Calculated properties

compound; symmetry; theory; result
ZnGaSn2; P4/mmm; DFT-r2SCAN; Fermi-level DOS including spin-orbit effects 0.43 per eV per atom
La4In3Sn; Pmm2, No. 25; DFT-r2SCAN; "logarithmic volume derivative of the magnetic moment -0.22; B 51.1 GPa"
MgFeP; P4/nmm, No. 129; DFT-r2SCAN; "average volume of magnesium atoms by Bader partitioning 5.7 Å³; average volume of iron atoms by Bader partitioning 12.4 Å³; average volume of phosphorus atoms by Bader partitioning 26.2 Å³"
Hf2MoCo3; P63/mmc, No. 194; DFT-r2SCAN; "magnitude of CQ(Mo) 1.81 MHz; position of the highest-frequency peak in the molybdenum NQR spectrum 0.537 MHz; cobalt electric field gradient (Vzz) 3.27 ×10²¹ V/m²; asymmetry parameter η of the Co EFG tensor 0.25; magnitude of CQ(Co) 33.2 MHz; position of the highest-frequency peak in the cobalt NQR spectrum 7.06 MHz"
CsMoHP2O9; P21/c, No. 14; DFT-HSE06; "calculated smallest valence-to-conduction band separation at the same k-point 4.84 eV; calculated SOC-corrected band gap 4.78 eV"
Ca2Ni4Ge3P; P4mm, No. 99; DFT-r2SCAN; product of resistivity and electron mean free path along the least favourable axis 14.5 ×10⁻¹⁶ Ω m²
Ru5Al4Ge; P4/mmm, No. 123; DFT-r2SCAN; calculated band-gap energy 0.0 eV
In3Ga2Sn2; C2/m, No. 12; DFT-r2SCAN; "CIELAB lightness L* 93; CIELAB a* 0.00; CIELAB b* (+ yellow, − blue) 0.00; C*ab 0.00"
MgAlCrS4; Imma, No. 74; r2SCAN with spin–orbit coupling; "magnetocrystalline anisotropy coefficient 0.023 MJ/m³; E_MAE 0.019 meV per magnetic atom"
MnRhGeO6; P42nm, No. 102; r2SCAN+U shifted to the HSE06 gap; "ordinary index no at 589 nm (E ⊥ c) 2.35; refractive index along the c axis at 589 nm 1.59"
CaAu4Sb; F-43m, No. 216; DFT-r2SCAN; "Im ε_inter at ħω = 0.5 eV 1.4; Im ε_inter at ħω = 0.75 eV 34; Im ε_inter at ħω = 1 eV 23; Im ε_inter at ħω = 1.25 eV 24; Im ε_inter at ħω = 1.5 eV 30; Im ε_inter at ħω = 2 eV 22"
Sc2Pd9Sn; P4/mmm; DFT-r2SCAN; DOS at the Fermi level 0.48 per eV per atom
Mg4In10Ga; I4/m, No. 87; DFT-r2SCAN; "Im ε_inter at ħω = 0.5 eV 162; Im ε_inter at ħω = 0.75 eV 110; Im ε_inter at ħω = 1 eV 68; Im ε_inter at ħω = 1.25 eV 42; Im ε_inter at ħω = 1.5 eV 27; Im ε_inter at ħω = 2 eV 15"
Bi11Co2O20; P1; r2SCAN+U; "modulus of rigidity (G) 29.6 GPa; tensile modulus 73.1 GPa; Poisson ratio (ν) 0.23; volumetric mass density 8.59 g/cc; B 45.4 GPa; universal elastic anisotropy index 0.55"
Pd5Cu2Ag; I4/mmm, No. 139; DFT-r2SCAN; DOS at the Fermi level 0.62 per eV per atom
Si; C2/m, No. 12; DFT-r2SCAN; shortest Si–Si bond length 2.34 Å
Zr2Mn3Ni; R-3m, No. 166; DFT-r2SCAN; bulk elastic modulus 109 GPa
La3MnBi5; P63/mcm, No. 193; r2SCAN+rVV10; Fermi-level DOS including spin-orbit effects 0.43 per eV per atom
Li3MnH7; Cm; DFT-r2SCAN; calculated band-gap energy 0.8 eV
CaGa2As2; R-3m; DFT-r2SCAN; "⟨q_Bader⟩(Ca) 1.43 e; ⟨q_Bader⟩(Ga) 0.54 e; ⟨q_Bader⟩(As) -1.26 e"
H2Si2O3; R-3, No. 148; r2SCAN+rVV10; bulk elastic modulus 14 GPa
C3H9Br3P2; P21/c; DFT-HSE06; calculated band-gap energy 3.5 eV
Pt2RhGe; Fmmm; DFT-r2SCAN; "ε′(633 nm) 4.6; ε2 at 633 nm 32"
Pt2CuGe; Cmcm; DFT-r2SCAN; "C_abs/V of a small sphere in water (400–700 nm) 17 μm²/μm³; C_abs/V of a small sphere in water (700–1350 nm) 5.3 μm²/μm³"
NiCu2Zn2; Cmmm, No. 65; DFT-r2SCAN; "hyperbolic bandwidth 0.00 eV; absorptive part ε2 of the interband dielectric function averaged from 800 to 2500 nm 27"
HfTaAs; Pnma, No. 62; DFT-r2SCAN; "bare intraband plasma frequency ħω_p 3.33 eV; lowest unscreened intraband plasma energy over electric-field directions 3.00 eV; lowest plasmon frequency 20.62 eV; solar absorptance of an opaque sample 45 %; VLT (10 nm film) 20 %; hyperbolic bandwidth 0.00 eV"
Tl3AsSe3; R3m; r2SCAN+rVV10; "density of states effective mass for electrons 0.31 mₑ; effective DOS Nc (T = 300 K) 4.4e+18 cm^-3; CB1–CB2 separation 0.95 eV; hole effective mass mh* 0.63 mₑ; density-of-states mass md* for holes 1.2 mₑ; effective density of states in the valence band at room temperature 3.2e+19 cm^-3"
Sc5MnIr6; Immm; DFT-r2SCAN; "⟨q_Bader⟩(Sc) 1.63 e; ⟨q_Bader⟩(Mn) 0.89 e; ⟨q_Bader⟩(Ir) -1.50 e"
Sc8IrPd2; C2/m, No. 12; DFT-r2SCAN; "number of electrons in occupied 3d states per Sc atom 1.8; mean energy of the filled scandium 3d states measured from the Fermi level -1.49 eV; number of electrons in occupied 5d states per Ir atom 8.1; mean energy of the filled iridium 5d states measured from the Fermi level -3.06 eV; number of electrons in occupied 4d states per Pd atom 9.2; mean energy of the filled palladium 4d states measured from the Fermi level -3.64 eV"
La3PtNTe; P21/m, No. 11; r2SCAN+rVV10; "ε′(633 nm) 5.6; ε2 at 633 nm 3.4"
VFeRu2; Fm-3m, No. 225; DFT-r2SCAN; V/N 13 A^3/atom
BaTb2Mn2O7; C2/m, No. 12; r2SCAN+U; "number of electrons in occupied 5p states per Ba atom 5.9; mean energy of the filled barium 5p states measured from the Fermi level -12.16 eV; number of electrons in occupied 5d states per Tb atom 1.2; mean energy of the filled terbium 5d states measured from the Fermi level -4.39 eV; number of electrons in occupied 3d states per Mn atom 4.9; mean energy of the filled manganese 3d states measured from the Fermi level -4.40 eV"